Relaxed structures from a DFT study of Mg on Si's site at the perfect screw dislocation in Si (Fd-3m)

They can include metastable forms and reference structures, such as a clean host or a free molecule. Learned potentials proposed many of the starting structures, and made any amorphous part.

The defect in the dipole's cell (MgSi575, charge +2), relaxed in r2SCAN:
576
Lattice="20.3435 -18.8596 1.9249 19.8426 18.8596 -1.9245 0 0 15.3992" pbc="T T T"
Si 28.896 9.832 -0.974
Si 26.661 9.099 -0.755
Si 13.284 8.965 -0.684
Si 24.443 5.97 -0.565
Si 13.28 6.61 -0.619
Si 15.503 9.772 -0.553
Si 24.412 13.011 -0.585
Si 17.767 5.877 -0.461
Si 19.984 6.684 -0.456
Si 19.975 9.041 -0.5
Si 22.197 9.844 -0.546
Si 15.501 12.131 -0.523
Si 22.19 12.203 -0.492
Si 17.72 12.932 -0.451
Si 17.797 3.523 -0.315
Si 17.698 15.288 -0.322
Si 19.91 16.102 -0.3
Si 19.846 18.454 -0.054
Si 15.741 0.367 -0.015
Si 22.378 0.425 -0.006
Si 39.055 0.384 0.001
Si 28.818 0.585 0.033
Si 13.575 -0.449 0.056
Si 5.594 0.439 0.079
Si 20.181 -2.746 0.282
Si 24.652 -3.496 0.423
Si 13.508 -2.806 0.366
Si 5.485 2.784 0.36
Si 34.534 3.482 0.361
Si 32.317 2.661 0.463
Si 11.322 -3.695 0.644
Si 26.859 -2.659 0.58
Si 7.716 3.507 0.614
Si 11.311 -6.012 0.714
Si 7.709 5.882 0.714
Si 30.038 6.708 0.815
Si 29.133 -9.024 0.948
Si 29.129 -6.649 0.878
Si 30.033 9.059 0.904
Si 9.058 -6.672 1.034
Si 9.924 9.016 0.985
Si 27.787 6.061 1.131
Si 9.923 6.65 1.061
Si 31.351 -5.899 1.191
Si 27.794 3.755 1.166
Si 12.158 9.762 1.197
Si 25.548 9.854 1.224
Si 31.338 -3.524 1.273
Si 14.411 5.844 1.35
Si 25.546 12.218 1.291
Si 6.763 -2.663 1.374
Si 12.207 2.679 1.356
Si 16.633 6.646 1.44
Si 23.329 6.705 1.391
Si 16.626 9.003 1.388
Si 23.323 9.065 1.363
Si 18.847 9.806 1.425
Si 14.375 12.914 1.39
Si 4.545 -3.486 1.493
Si 33.568 -2.798 1.525
Si 25.592 2.919 1.462
Si 14.427 3.487 1.498
Si 21.108 5.907 1.475
Si 18.838 12.161 1.468
Si 21.056 12.966 1.456
Si 10.288 -0.547 1.607
Si 18.923 2.737 1.642
Si 21.133 3.552 1.613
Si 21.028 15.321 1.597
Si 25.662 0.622 1.727
Si 33.451 -0.453 1.785
Si 2.194 0.414 1.901
Si 12.407 0.355 1.89
Si 19.002 0.389 1.92
Si 35.683 0.36 1.897
Si 16.792 -0.429 1.964
Si 6.677 -0.338 2.027
Si 23.507 -0.348 2.002
Si 19.155 -16.123 2.17
Si 21.367 -15.308 2.198
Si 21.316 -3.52 2.241
Si 16.839 -2.78 2.198
Si 35.648 2.703 2.244
Si 21.345 -12.953 2.333
Si 19.098 -6.689 2.348
Si 14.625 -3.581 2.296
Si 23.547 -2.71 2.31
Si 4.359 3.571 2.286
Si 14.665 -13.014 2.445
Si 16.888 -12.212 2.363
Si 23.564 -12.152 2.415
Si 16.88 -9.852 2.421
Si 19.102 -9.049 2.386
Si 14.638 -5.934 2.421
Si 21.32 -5.883 2.369
Si 28.947 0.681 2.45
Si 23.561 -9.793 2.453
Si 25.778 -6.627 2.541
Si 10.156 -2.771 2.513
Si 31.187 3.52 2.499
Si 12.425 -9.072 2.612
Si 25.78 -8.988 2.598
Si 12.422 -6.727 2.626
Si 27.995 -3.43 2.677
Si 8.814 2.867 2.66
Si 31.165 5.876 2.667
Si 27.997 -5.833 2.752
Si 8.711 0.561 2.934
Si 28.896 9.835 2.886
Si 7.935 -5.863 3.027
Si 28.931 2.907 3.007
Si 32.503 -6.746 3.112
Si 11.059 5.848 3.051
Si 26.669 6.718 3.129
Si 26.666 9.078 3.128
Si 7.947 -3.495 3.151
Si 30.23 -2.775 3.223
Si 11.062 3.482 3.19
Si 13.284 6.634 3.234
Si 13.277 8.996 3.168
Si 24.449 5.929 3.315
Si 19.971 9.034 3.348
Si 15.502 9.781 3.297
Si 22.193 9.835 3.302
Si 15.495 12.138 3.325
Si 24.409 12.999 3.255
Si 34.705 -3.589 3.437
Si 24.464 3.566 3.438
Si 17.759 5.87 3.386
Si 19.978 6.677 3.391
Si 22.188 12.195 3.354
Si 17.714 12.94 3.399
Si 36.919 -2.786 3.54
Si 3.394 -2.719 3.475
Si 15.568 2.699 3.479
Si 17.783 3.514 3.528
Si 17.69 15.296 3.529
Si 22.25 2.771 3.559
Si 19.902 16.106 3.554
Mg 27.006 -0.464 3.8
Si 3.24 -0.379 3.816
Si 36.863 -0.432 3.767
Si 15.613 0.357 3.838
Si 22.318 0.423 3.848
Si 32.427 0.371 3.813
Si 39.073 0.381 3.824
Si 19.828 18.456 3.818
Si 13.386 -0.457 3.936
Si 20.123 -0.405 3.865
Si 5.406 0.434 3.897
Si 22.492 -16.096 4.098
Si 18.025 -15.348 4.126
Si 17.956 -3.568 4.137
Si 20.17 -2.756 4.127
Si 30.269 -0.541 4.063
Si 13.492 -2.8 4.213
Si 5.472 2.793 4.212
Si 34.508 3.488 4.225
Si 18 -12.992 4.269
Si 24.685 -12.934 4.342
Si 20.221 -12.19 4.267
Si 20.209 -9.834 4.314
Si 15.757 -6.72 4.334
Si 22.415 -6.686 4.323
Si 17.976 -5.922 4.266
Si 24.624 -3.547 4.314
Si 13.553 -12.226 4.415
Si 15.762 -9.076 4.361
Si 22.431 -9.041 4.366
Si 24.635 -5.906 4.44
Si 32.276 2.688 4.361
Si 26.908 -12.154 4.518
Si 13.544 -9.876 4.491
Si 26.907 -9.797 4.538
Si 11.259 -3.522 4.46
Si 7.658 3.681 4.5
Si 11.267 -5.896 4.551
Si 26.849 -2.908 4.637
Si 7.67 6.001 4.58
Si 29.14 -6.682 4.723
Si 30.017 6.644 4.664
Si 30.016 9.011 4.749
Si 29.136 -9.047 4.782
Si 9.929 9.022 4.838
Si 9.051 -6.662 4.895
Si 9.922 6.663 4.905
Si 31.394 -6.019 5.023
Si 27.803 5.856 4.996
Si 31.409 -3.697 5.085
Si 27.817 3.462 5.082
Si 12.158 9.773 5.072
Si 25.533 9.872 5.071
Si 25.532 12.228 5.144
Si 6.773 -2.696 5.194
Si 12.216 2.649 5.232
Si 14.41 5.832 5.196
Si 23.317 6.703 5.24
Si 16.626 9.001 5.235
Si 23.316 9.065 5.212
Si 14.379 12.915 5.247
Si 4.551 -3.502 5.331
Si 25.601 2.681 5.323
Si 21.098 5.906 5.325
Si 16.631 6.641 5.289
Si 18.848 9.805 5.273
Si 18.841 12.163 5.313
Si 21.062 12.969 5.302
Si 33.59 -2.81 5.365
Si 14.435 3.47 5.351
Si 21.038 15.327 5.441
Si 8.692 0.531 5.456
Si 18.909 2.735 5.486
Si 21.119 3.551 5.46
Si 6.572 -0.372 5.732
Si 33.614 -0.45 5.653
Si 18.98 0.384 5.739
Si 35.793 0.363 5.736
Si 16.787 -0.435 5.763
Si 23.382 -0.416 5.819
Si 25.572 0.321 5.822
Si 2.193 0.411 5.799
Si 12.304 0.325 5.882
Si 19.158 -16.129 6.014
Si 21.371 -15.321 6.043
Si 16.826 -2.785 6.037
Si 14.614 -3.593 6.14
Si 21.261 -3.557 6.094
Si 35.664 2.701 6.085
Si 4.355 3.566 6.143
Si 21.346 -12.966 6.181
Si 16.877 -12.216 6.218
Si 19.09 -9.062 6.24
Si 19.076 -6.707 6.205
Si 21.294 -5.911 6.225
Si 23.469 -2.761 6.171
Si 14.654 -13.015 6.309
Si 23.566 -12.17 6.266
Si 16.869 -9.86 6.275
Si 23.554 -9.815 6.305
Si 14.629 -5.948 6.263
Si 12.406 -9.091 6.435
Si 25.782 -9.047 6.449
Si 12.405 -6.732 6.428
Si 25.775 -6.69 6.4
Si 8.823 2.753 6.368
Si 31.116 3.482 6.41
Si 10.164 -2.881 6.505
Si 31.133 5.852 6.534
Si 28.016 -5.979 6.634
Si 28.037 -3.638 6.553
Si 30.32 -0.587 6.651
Si 28.89 9.812 6.727
Si 10.27 -0.576 6.786
Si 7.917 -5.86 6.886
Si 30.264 -2.9 6.936
Si 11.043 5.844 6.896
Si 26.657 6.707 6.924
Si 26.657 9.063 6.944
Si 32.502 -6.731 7.005
Si 7.916 -3.494 7.03
Si 28.912 2.742 7.044
Si 11.032 3.476 7.012
Si 13.284 8.964 7.013
Si 24.45 5.89 7.132
Si 13.28 6.608 7.079
Si 15.503 9.773 7.146
Si 24.411 13.011 7.113
Si 17.763 5.877 7.238
Si 19.981 6.683 7.243
Si 19.972 9.04 7.2
Si 22.194 9.842 7.151
Si 15.501 12.132 7.175
Si 22.188 12.203 7.206
Si 17.72 12.934 7.247
Si 34.707 -3.589 7.291
Si 3.413 -2.721 7.316
Si 15.582 2.705 7.337
Si 24.463 3.511 7.259
Si 36.917 -2.783 7.399
Si 22.239 2.746 7.393
Si 17.791 3.522 7.382
Si 17.699 15.29 7.375
Si 19.91 16.105 7.398
Si 32.37 0.321 7.535
Si 19.843 18.457 7.638
Si 3.369 -0.377 7.673
Si 20.048 -0.417 7.714
Si 36.857 -0.432 7.652
Si 15.739 0.364 7.678
Si 22.238 0.396 7.694
Si 39.051 0.386 7.688
Si 13.573 -0.45 7.753
Si 26.652 -0.419 7.782
Si 5.595 0.438 7.779
Si 22.485 -16.095 7.957
Si 18.034 -15.341 7.969
Si 17.929 -3.574 7.989
Si 20.136 -2.766 7.98
Si 28.76 0.528 7.981
Si 18.007 -12.988 8.117
Si 20.226 -12.186 8.113
Si 17.955 -5.929 8.119
Si 24.635 -3.53 8.14
Si 13.504 -2.81 8.065
Si 5.485 2.782 8.061
Si 34.522 3.469 8.068
Si 24.685 -12.939 8.203
Si 20.214 -9.832 8.163
Si 15.747 -9.085 8.214
Si 22.435 -9.034 8.214
Si 15.737 -6.728 8.187
Si 22.425 -6.679 8.17
Si 32.304 2.647 8.184
Si 13.522 -12.23 8.273
Si 13.519 -9.866 8.341
Si 24.648 -5.888 8.279
Si 11.319 -3.701 8.343
Si 26.86 -2.739 8.326
Si 7.717 3.501 8.316
Si 26.902 -12.147 8.419
Si 26.907 -9.798 8.421
Si 11.305 -6.021 8.414
Si 7.71 5.875 8.418
Si 30.015 6.673 8.523
Si 29.159 -6.728 8.604
Si 30.021 9.033 8.606
Si 29.149 -9.081 8.656
Si 9.053 -6.687 8.734
Si 9.931 8.994 8.702
Si 27.766 6.002 8.842
Si 9.927 6.634 8.77
Si 31.365 -5.919 8.891
Si 27.749 3.681 8.905
Si 12.163 9.753 8.899
Si 25.547 9.848 8.914
Si 31.365 -3.542 8.974
Si 23.324 9.052 9.049
Si 25.545 12.214 8.986
Si 6.763 -2.663 9.074
Si 12.207 2.68 9.058
Si 14.411 5.844 9.05
Si 16.632 6.646 9.14
Si 23.33 6.686 9.074
Si 16.624 9.003 9.088
Si 18.845 9.806 9.125
Si 14.381 12.91 9.092
Si 4.543 -3.485 9.193
Si 33.589 -2.805 9.221
Si 25.573 2.776 9.207
Si 14.429 3.486 9.199
Si 21.107 5.898 9.17
Si 18.835 12.162 9.168
Si 21.053 12.969 9.153
Si 10.292 -0.548 9.308
Si 18.916 2.731 9.339
Si 21.128 3.54 9.311
Si 21.025 15.324 9.296
Si 33.482 -0.458 9.475
Si 2.192 0.416 9.597
Si 12.413 0.356 9.592
Si 18.968 0.384 9.631
Si 25.488 0.424 9.589
Si 35.703 0.361 9.584
Si 16.77 -0.434 9.669
Si 23.329 -0.398 9.651
Si 6.676 -0.339 9.728
Si 19.152 -16.123 9.866
Si 21.365 -15.309 9.896
Si 21.27 -3.55 9.933
Si 16.825 -2.786 9.901
Si 35.659 2.705 9.942
Si 21.343 -12.955 10.033
Si 19.08 -6.706 10.049
Si 14.614 -3.589 9.997
Si 23.48 -2.74 9.996
Si 4.359 3.571 9.986
Si 14.655 -13.026 10.148
Si 16.878 -12.222 10.065
Si 23.562 -12.156 10.115
Si 16.87 -9.864 10.122
Si 19.091 -9.062 10.087
Si 14.628 -5.944 10.123
Si 21.298 -5.904 10.07
Si 23.56 -9.799 10.154
Si 25.788 -6.644 10.244
Si 10.157 -2.773 10.212
Si 31.159 3.49 10.222
Si 12.413 -9.088 10.313
Si 25.78 -8.998 10.299
Si 12.414 -6.74 10.327
Si 28.045 -3.523 10.342
Si 28.026 -5.889 10.446
Si 8.814 2.865 10.362
Si 31.156 5.855 10.372
Si 28.809 0.56 10.496
Si 8.712 0.559 10.635
Si 28.895 9.837 10.583
Si 7.935 -5.866 10.724
Si 28.915 2.871 10.739
Si 32.513 -6.755 10.815
Si 7.947 -3.496 10.849
Si 11.06 5.846 10.761
Si 26.66 6.732 10.818
Si 26.663 9.087 10.821
Si 30.262 -2.793 10.915
Si 11.062 3.479 10.896
Si 13.284 6.632 10.937
Si 13.278 8.994 10.874
Si 24.408 13 10.949
Si 24.443 5.936 11.004
Si 19.973 9.031 11.045
Si 15.503 9.78 11
Si 22.193 9.835 10.989
Si 15.495 12.138 11.031
Si 22.187 12.194 11.046
Si 34.714 -3.592 11.141
Si 24.453 3.581 11.123
Si 17.761 5.868 11.086
Si 19.981 6.672 11.09
Si 17.714 12.941 11.102
Si 36.925 -2.786 11.241
Si 3.392 -2.718 11.174
Si 15.571 2.698 11.182
Si 17.788 3.512 11.231
Si 17.689 15.297 11.234
Si 22.249 2.763 11.257
Si 19.902 16.106 11.256
Si 26.787 -0.352 11.417
Si 3.236 -0.378 11.514
Si 36.878 -0.432 11.462
Si 32.523 0.365 11.515
Si 39.083 0.385 11.52
Si 19.827 18.457 11.521
Si 13.389 -0.455 11.644
Si 20.096 -0.407 11.575
Si 5.403 0.435 11.597
Si 15.617 0.359 11.553
Si 22.279 0.415 11.555
Si 22.491 -16.095 11.795
Si 18.033 -15.344 11.825
Si 17.949 -3.571 11.839
Si 20.16 -2.758 11.829
Si 30.416 -0.562 11.771
Si 13.493 -2.8 11.917
Si 5.471 2.794 11.912
Si 34.53 3.495 11.926
Si 18.007 -12.988 11.968
Si 24.685 -12.936 12.042
Si 20.227 -12.182 11.967
Si 20.218 -9.824 12.013
Si 15.753 -6.724 12.035
Si 22.436 -6.662 12.017
Si 17.971 -5.925 11.967
Si 24.641 -3.495 11.974
Si 32.313 2.69 12.05
Si 13.542 -12.237 12.118
Si 15.757 -9.081 12.062
Si 22.441 -9.022 12.063
Si 24.659 -5.858 12.122
Si 26.858 -2.669 12.107
Si 26.908 -12.156 12.219
Si 13.539 -9.884 12.192
Si 26.909 -9.801 12.239
Si 11.26 -3.521 12.16
Si 7.657 3.682 12.201
Si 11.268 -5.895 12.251
Si 7.669 6.002 12.281
Si 29.148 -6.694 12.43
Si 30.027 6.67 12.359
Si 30.025 9.031 12.447
Si 29.137 -9.052 12.491
Si 9.925 9.031 12.547
Si 9.052 -6.66 12.593
Si 9.918 6.669 12.613
Si 31.401 -6.029 12.725
Si 27.806 5.92 12.693
Si 31.416 -3.711 12.79
Si 27.807 3.554 12.754
Si 12.157 9.774 12.777
Si 25.531 9.884 12.765
Si 25.531 12.236 12.841
Si 6.773 -2.695 12.892
Si 12.217 2.648 12.935
Si 14.412 5.832 12.898
Si 23.313 6.729 12.925
Si 16.628 8.999 12.936
Si 23.313 9.082 12.903
Si 4.551 -3.502 13.028
Si 25.591 2.799 13.04
Si 21.104 5.908 13.026
Si 16.634 6.64 12.99
Si 18.851 9.804 12.972
Si 18.843 12.162 13.013
Si 14.376 12.915 12.953
Si 21.064 12.966 13.001
Si 33.598 -2.81 13.069
Si 14.437 3.47 13.053
Si 21.039 15.325 13.14
Si 8.69 0.531 13.156
Si 18.92 2.736 13.192
Si 21.131 3.551 13.164
Si 25.68 0.452 13.319
Si 6.57 -0.372 13.43
Si 33.679 -0.448 13.355
Si 35.84 0.365 13.446
Si 16.804 -0.431 13.482
Si 23.47 -0.373 13.472
Si 2.192 0.413 13.5
Si 19.004 0.389 13.466
Si 12.304 0.325 13.587
Si 19.166 -16.125 13.713
Si 21.377 -15.315 13.742
Si 16.836 -2.781 13.744
Si 14.622 -3.586 13.843
Si 21.294 -3.53 13.784
Si 23.508 -2.714 13.841
Si 35.682 2.706 13.783
Si 4.355 3.571 13.842
Si 21.352 -12.959 13.88
Si 16.888 -12.207 13.917
Si 19.101 -9.048 13.938
Si 19.094 -6.692 13.901
Si 21.314 -5.886 13.918
Si 14.668 -13.007 14.007
Si 23.571 -12.157 13.964
Si 16.88 -9.85 13.973
Si 23.564 -9.8 14.001
Si 14.636 -5.941 13.963
Si 12.413 -9.078 14.133
Si 25.79 -9.019 14.14
Si 12.412 -6.722 14.128
Si 25.786 -6.656 14.083
Si 8.822 2.754 14.068
Si 31.151 3.516 14.081
Si 28.008 -3.496 14.151
Si 10.165 -2.879 14.205
Si 30.415 -0.588 14.249
Si 31.153 5.88 14.225
Si 28.006 -5.865 14.28
Si 10.268 -0.574 14.486
Si 7.918 -5.855 14.583
Si 30.258 -2.879 14.623
Si 11.043 5.844 14.596
Si 26.66 6.756 14.621
Si 32.498 -6.731 14.713
Si 7.917 -3.491 14.729
Si 28.935 2.83 14.675
Si 11.03 3.476 14.713
Si 24.454 3.628 14.934
Si 34.7 -3.589 14.999
Si 3.413 -2.722 15.016
Si 15.586 2.707 15.038
Si 36.912 -2.783 15.105
Si 22.265 2.773 15.109
Si 32.409 0.334 15.221
Si 26.7 -0.347 15.324
Si 3.368 -0.378 15.374
Si 20.143 -0.395 15.428
Si 36.864 -0.434 15.37
Si 22.486 -16.093 15.658
Si 18.047 -15.335 15.671
Si 17.961 -3.555 15.69
Si 18.016 -12.981 15.816
Si 20.234 -12.177 15.812
Si 17.975 -5.912 15.816
Si 24.687 -12.932 15.901
Si 20.224 -9.821 15.861
Si 15.76 -9.07 15.911
Si 22.445 -9.018 15.91
Si 15.753 -6.713 15.886
Si 22.44 -6.66 15.866
Si 13.539 -12.21 15.967
Si 13.533 -9.848 16.038
Si 24.662 -5.858 15.965
Si 26.902 -12.133 16.116
Si 26.905 -9.78 16.114
